- Au3AgSb (P2/m): PBEsol mean bond length between the Ag site and its 11 nearest neighbours 3.043 Å